First-principles data

HISS predicts that a neutral Ta vacancy defect in Al3PtTa2 (space group R-3m) (calculated in a cell of 24 atoms) has a density of states within about 0.4 eV of the Fermi level of 0.316 states/eV per atom.

PBEsol predicts that Sn replacing Si (next to 2 Fe and 7 Zr) in Fe2Si3Zr3 (space group Cmcm) (sublattice concentration 1/18) has a density of states within about 0.4 eV of the Fermi level of 0.822 states/eV per atom.

PBEsol gives Sc replacing Ta in A15 AuTa3 (sublattice concentration 1/24) a density of states within about 0.4 eV of the Fermi level of 1.050 states/eV per atom.

r2SCAN predicts that a neutral Zn vacancy defect in GaRhZn2 (space group P4/mmm) (calculated in a cell of 32 atoms) has a density of states within about 0.4 eV of the Fermi level of 0.376 states/eV per atom.

rVV10 gives a neutral S vacancy defect (site 6 of 7) in Mo2S7TeV2 (space group P3m1) (calculated in a cell of 36 atoms) a density of states within about 0.4 eV of the Fermi level of 0.391 states/eV per atom, a spin polarisation near the Fermi level of -6.99 %, a net spin moment of the cell of 3.716 μB and a largest spin moment on one atom of 0.698 μB.

r2SCAN gives a neutral Ti-on-Pd antisite defect in AlPdTi (space group P63/mmc) (calculated in a cell of 36 atoms) a density of states within about 0.4 eV of the Fermi level of 0.652 states/eV per atom.

HSE06 gives a neutral Pt vacancy defect in Pd3Pt3Zn (space group P63/m) (calculated in a cell of 28 atoms) a density of states within about 0.4 eV of the Fermi level of 0.867 states/eV per atom.

r2SCAN predicts that Cu replacing Pt in AgPd6Pt (space group P4/mmm) (sublattice concentration 1/4) has a density of states within about 0.4 eV of the Fermi level of 1.343 states/eV per atom.

TM predicts that a neutral Ga vacancy defect (next to 1 N) in AlGa2N2P (space group P3m1) (calculated in a cell of 24 atoms) has a density of states within about 0.4 eV of the Fermi level of 0.132 states/eV per atom.

optB88-vdW predicts that Sn replacing Al (next to 6 Ni) in Al9Cu2Ni2Pt2 (space group P-3m1) (sublattice concentration 1/27) has a density of states within about 0.4 eV of the Fermi level of 0.213 states/eV per atom.

N12 predicts that Ir replacing Co (next to 12 Co) in AlCo7 (space group Fm-3m) (sublattice concentration 1/28) has a density of states within about 0.4 eV of the Fermi level of 1.443 states/eV per atom, a spin polarisation near the Fermi level of -52.47 %, a net spin moment of the cell of 35.83 μB and a largest spin moment on one atom of 1.505 μB.

HSE06 predicts that a neutral vanadium vacancy defect (site 3 of 3) in Cr3Mn2V3 (space group Pmmm) (calculated in a cell of 32 atoms) has a density of states within about 0.4 eV of the Fermi level of 0.538 states/eV per atom.

PBEsol predicts that a neutral Sn vacancy defect in Cu2HgSe3SnTe (space group Cm) (calculated in a cell of 32 atoms) has a density of states within about 0.4 eV of the Fermi level of 0.467 states/eV per atom.

vdW-DF2 predicts that LaNNiSi (space group P4/nmm) has a density of states within about 0.4 eV of the Fermi level of 0.458 states/eV per atom.

r2SCAN gives a neutral O vacancy defect (site 2 of 3) in CaNbO6Sr2 (space group P21/c) (calculated in a cell of 40 atoms) a density of states within about 0.4 eV of the Fermi level of 0.762 states/eV per atom.

r2SCAN+SOC predicts that In2Se4SnY (space group P2/m) has a density of states within about 0.4 eV of the Fermi level of 0.302 states/eV per atom.

PBEsol predicts that Se replacing I (3-fold site) in Br2I4NbRb2 (space group C2/m) (sublattice concentration 1/16) has a density of states within about 0.4 eV of the Fermi level of 0.634 states/eV per atom.

PBEsol predicts that Ru replacing Fe (site 2 of 2) in Fe4Mn3 (space group R3) (sublattice concentration 1/20) has a density of states within about 0.4 eV of the Fermi level of 1.362 states/eV per atom, a spin polarisation near the Fermi level of 39.27 %, a net spin moment of the cell of 52.21 μB and a largest spin moment on one atom of 2.198 μB.

HSE06 gives N replacing S in Br5Cs2SW (space group I4mm) (sublattice concentration 1/4) a density of states within about 0.4 eV of the Fermi level of 0.247 states/eV per atom.

TPSS predicts that C replacing B in B4Ir4RhY2 (space group Fmmm) (dopant: C, 25%) (remark: doubtful: the average over energy may be far from the value at the Fermi level itself, and can even change the other way) has a density of states within about 0.4 eV of the Fermi level of 0.341 states/eV per atom.

LDA predicts that Fe5Co7 (space group P3m1) has a density of states within about 0.4 eV of the Fermi level of 1.615 states/eV per atom, a spin polarisation near the Fermi level of -14.74 % and a largest spin moment on one atom of 2.146 μB.

HSE06 predicts that Pb replacing Ag in Ag2Pd5 (space group C2/c) (dopant: Pb, 25%) has a density of states within about 0.4 eV of the Fermi level of 0.543 states/eV per atom.

PBEsol gives B replacing N in BiInN2Ti4 (space group P-6m2) (sublattice concentration 1/8) a density of states within about 0.4 eV of the Fermi level of 0.631 states/eV per atom.

PBEsol gives Sn replacing In (next to 4 In, 4 Mg and 4 Y) in In3Mg2Y (space group C2/m) (sublattice concentration 1/18) a density of states within about 0.4 eV of the Fermi level of 0.399 states/eV per atom.

r2SCAN gives a neutral P-on-As antisite in Al4N2PAs (space group R3m) (32-atom cell) a density of states within about 0.4 eV of the Fermi level of 0.066 states/eV per atom.

PBEsol+SOC gives Ni substituting for Co (site 5 of 5) in FeCo9 (space group P-6m2) (11.1% Ni) a density of states within about 0.4 eV of the Fermi level of 1.029 states/eV per atom, a net spin moment of the cell of 15.7 μB, a largest spin moment on one atom of 2.385 μB and a largest orbital moment on one atom, in size of 0.079 μB.

PBEsol gives AlCu2Se2Te (space group Cmc21) a density of states within about 0.4 eV of the Fermi level of 0.504 states/eV per atom.

HSE12s predicts that Mn substituting for Mg (site 2 of 3) in Mg5Sb (space group Cmmm) (1 in 30) has a density of states within about 0.4 eV of the Fermi level of 0.354 states/eV per atom, a spin polarisation near the Fermi level of -0.56 %, a net spin moment of the cell of 4.334 μB and a largest spin moment on one atom of 4.685 μB.

optB88-vdW gives Ni replacing Pt (site 1 of 4) in Mg2Pt9Zr (space group P4/mmm) (sublattice concentration 1/18) a density of states within about 0.4 eV of the Fermi level of 0.730 states/eV per atom.

PBEsol gives vanadium replacing Mo (next to 6 Mo and 2 Nb) in Mo8NbW3 (space group Cmmm) (dopant: V, 4.17%) (remark: doubtful) a density of states within about 0.4 eV of the Fermi level of 0.519 states/eV per atom.

r2SCAN+rVV10 predicts that BaCoGa6 (space group P4/mmm) has a density of states within about 0.4 eV of the Fermi level of 0.487 states/eV per atom.

HSE06 gives a neutral Pd vacancy defect in Ge4Pd2Sc3 (space group C2/m) (calculated in a cell of 27 atoms) a density of states within about 0.4 eV of the Fermi level of 0.313 states/eV per atom.